Calculations on CsSrBi (space group P4/nmm) with r2SCAN shifted to the HSE06 gap with spin–orbit coupling yield a refractive index perpendicular to the c axis at 589 nm of 3.30 and a refractive index at 589 nm for light polarized along c of 3.23.

With r2SCAN shifted to the HSE06 gap, we obtain for TlBa₂LaCu₂O₇ (space group Pmm2) a refractive index along the a axis at 589 nm of 2.65, a refractive index for 589 nm light polarised parallel to the b-axis of 2.32 and a refractive index at 589 nm for light polarized along c of 2.65.

Calculations on Cs3Ca2At2Br5 (space group I4/mmm) with r2SCAN shifted to the HSE06 gap with spin–orbit coupling yield a refractive index perpendicular to the c axis at 589 nm of 1.85 and a refractive index at 589 nm for light polarized along c of 1.89.

With r2SCAN shifted to the HSE06 gap, we obtain for HfTiO4 (space group P1) a n (λ = 589 nm, E ⊥ ac) of 2.18, a principal index of refraction at λ = 589 nm with vibration direction 7° from c of 2.29 and a refractive index at 589 nm nearly normal to the bc plane of 2.31.

With r2SCAN+rVV10 shifted to the HSE06 gap, we obtain for KTmMgBr₆ (space group P3̄1c) a refractive index perpendicular to the c axis at 589 nm of 1.80 and a refractive index at 589 nm for light polarized along c of 1.78.

With r2SCAN+U+rVV10 shifted to the HSE06 gap, we obtain for CrBr₂ (space group C2/m) a principal refractive index at 589 nm (42° from a) of 1.88, a principal index of refraction at λ = 589 nm with vibration direction 46° from c of 2.01 and a refractive index at 589 nm in a direction 3° from the b axis of 2.06.

When NaYSiO4 (hexagonal) is measured, the refractive index is 1.832 (at 589 nm, in the basal plane) and the refractive index is 1.804 (at 589 nm, along c). With r2SCAN shifted to the HSE06 gap, we obtain for NaYSiO₄ (space group Pnma) a refractive index along the a axis at 589 nm of 1.70, a refractive index for 589 nm light polarised parallel to the b-axis of 1.68 and a refractive index at 589 nm for light polarized along c of 1.67.

With r2SCAN+rVV10 shifted to the HSE06 gap, we obtain for Rb₂USe₂S₂ (space group Immm) a refractive index along the a axis at 589 nm of 2.76, a refractive index for 589 nm light polarised parallel to the b-axis of 3.29 and a refractive index at 589 nm for light polarized along c of 2.76.

Calculations on ErSeI (space group Pmmn) with r2SCAN+rVV10 shifted to the HSE06 gap yield a refractive index along the a axis at 589 nm of 2.46, a refractive index for 589 nm light polarised parallel to the b-axis of 2.47 and a refractive index at 589 nm for light polarized along c of 2.33.

Calculations on C₆H₅N₂O₆Rb (space group P2₁/c) with r2SCAN+rVV10 shifted to the HSE06 gap yield a principal index of refraction at λ = 589 nm with vibration direction 32° from c of 1.52, a principal refractive index at 589 nm (34° from a) of 2.06 and a refractive index for 589 nm light polarised parallel to the b-axis of 2.64.

Calculations on K₂U₂MoO₁₀ (space group P2₁/c) with r2SCAN shifted to the HSE06 gap yield a principal refractive index at 589 nm (6° from a) of 1.91, a refractive index for 589 nm light polarised parallel to the b-axis of 1.92 and a refractive index at 589 nm approximately along c* of 1.93.

Calculations on CrCoSi (space group Pnma) with r2SCAN shifted to the HSE06 gap yield a refractive index along the a axis at 589 nm of 4.53, a refractive index for 589 nm light polarised parallel to the b-axis of 5.76 and a refractive index at 589 nm for light polarized along c of 5.29.

Calculations on Sr₃PbTe₄ (space group P4/mmm) with r2SCAN shifted to the HSE06 gap with spin–orbit coupling yield a refractive index perpendicular to the c axis at 589 nm of 3.96 and a refractive index at 589 nm for light polarized along c of 3.19.

With r2SCAN+rVV10 shifted to the HSE06 gap, we obtain for BaZnS2 (space group Pnma) a refractive index along the a axis at 589 nm of 2.35, a refractive index for 589 nm light polarised parallel to the b-axis of 2.41 and a refractive index at 589 nm for light polarized along c of 2.39.

Calculations on K₂Be₂O₃ (space group P2₁/c) with r2SCAN shifted to the HSE06 gap yield a refractive index along c* at a wavelength of 589 nm of 1.62, a refractive index for 589 nm light polarised parallel to the b-axis of 1.63 and a refractive index along the a axis at 589 nm of 1.64.

Calculations on CsRuS₂ (space group C2/m) with r2SCAN+rVV10 shifted to the HSE06 gap yield a principal refractive index at 589 nm (10° from a) of 2.25, a refractive index at 589 nm approximately along c* of 2.37 and a refractive index for 589 nm light polarised parallel to the b-axis of 3.83.

Calculations on AgZn₂InS₄ (space group I4̄2m) with r2SCAN shifted to the HSE06 gap yield a refractive index perpendicular to the c axis at 589 nm of 2.59 and a refractive index at 589 nm for light polarized along c of 2.58.

Calculations on Cu4HfSe4 (space group I-42m) with r2SCAN shifted to the HSE06 gap yield a refractive index perpendicular to the c axis at 589 nm of 3.01 and a refractive index at 589 nm for light polarized along c of 3.02.

Calculations on Ca₄YbO(BO₃)₃ (space group Cm) with r2SCAN shifted to the HSE06 gap yield a principal index of refraction at λ = 589 nm with vibration direction 21° from c of 1.63, a refractive index for 589 nm light polarised parallel to the b-axis of 1.64 and a principal refractive index at 589 nm (32° from a) of 1.65.

With r2SCAN+rVV10 shifted to the HSE06 gap, we obtain for Rb₂Na₂TeS (space group P4mm) a refractive index perpendicular to the c axis at 589 nm of 2.05 and a refractive index at 589 nm for light polarized along c of 2.08.

In experiments on Nb2O5 (B, C2/c), the refractive index is 2.64 (at 632.8 nm). Calculations on N-Nb₂O₅ with r2SCAN shifted to the HSE06 gap yield a principal index of refraction at λ = 589 nm with vibration direction 21° from c of 2.21, a principal refractive index at 589 nm (56° from a) of 2.22 and a refractive index for 589 nm light polarised parallel to the b-axis of 2.26.

Calculations on BiRuTe (space group P2₁/c) with r2SCAN shifted to the HSE06 gap with spin–orbit coupling yield a principal index of refraction at λ = 589 nm with vibration direction 50° from c of 4.42, a refractive index for 589 nm light polarised parallel to the b-axis of 5.03 and a principal refractive index at 589 nm (26° from a) of 5.72.

Calculations on Tl₃Ac₂NpS₆ (space group C2/m) with r2SCAN+rVV10 shifted to the HSE06 gap yield a refractive index along c* at a wavelength of 589 nm of 2.61, a refractive index along the a axis at 589 nm of 2.76 and a refractive index for 589 nm light polarised parallel to the b-axis of 2.76.

Calculations on KLiCdSe₂ (space group P3m1) with r2SCAN+rVV10 shifted to the HSE06 gap yield a refractive index perpendicular to the c axis at 589 nm of 2.42 and a refractive index at 589 nm for light polarized along c of 2.35.

With r2SCAN shifted to the HSE06 gap with spin–orbit coupling, we obtain for TlPbScCl₆ (space group P3̄1c) a refractive index perpendicular to the c axis at 589 nm of 1.99 and a refractive index at 589 nm for light polarized along c of 1.91.

Calculations on K2PdF5 (space group P4/mmm) with r2SCAN shifted to the HSE06 gap yield a refractive index perpendicular to the c axis at 589 nm of 1.56 and a refractive index at 589 nm for light polarized along c of 2.95.

With r2SCAN+rVV10 shifted to the HSE06 gap, we obtain for C16H20S2Si2 (space group P21/c) a principal index of refraction at λ = 589 nm with vibration direction 42° from c of 1.69, a refractive index for 589 nm light polarised parallel to the b-axis of 1.92 and a principal refractive index at 589 nm (23° from a) of 2.54.

Calculations on K₃GeO₃(NH₂) (space group P1̄) with r2SCAN shifted to the HSE06 gap yield a principal refractive index at 589 nm (33° from a) of 1.64, a refractive index at 589 nm in a direction 18° from the b axis of 1.64 and a principal index of refraction at λ = 589 nm with vibration direction 32° from c of 1.65.

With r2SCAN+rVV10 shifted to the HSE06 gap, we obtain for C₃₆H₃₆Fe₂O₂S₂Sn (space group P1) a principal index of refraction at λ = 589 nm with vibration direction 51° from c of 1.75, a refractive index at 589 nm in a direction 41° from the b axis of 1.85 and a principal refractive index at 589 nm (19° from a) of 1.90.

Calculations on Rb3PaO4 (space group Cmmm) with r2SCAN shifted to the HSE06 gap yield a refractive index along the a axis at 589 nm of 1.75, a refractive index for 589 nm light polarised parallel to the b-axis of 1.87 and a refractive index at 589 nm for light polarized along c of 1.82.

Calculations on Ba₂YGaS₅ (space group P1̄) with r2SCAN+rVV10 shifted to the HSE06 gap yield a principal index of refraction at λ = 589 nm with vibration direction 48° from c of 2.32, a principal refractive index at 589 nm (32° from a) of 2.33 and a refractive index for 589 nm light polarised parallel to the b-axis of 2.37.

Calculations on Na₂CaHgF₈ (space group P2/m) with r2SCAN shifted to the HSE06 gap yield a refractive index for 589 nm light polarised parallel to the b-axis of 1.03, a principal refractive index at 589 nm (40° from a) of 0.92 and a principal index of refraction at λ = 589 nm with vibration direction 45° from c of 2.22.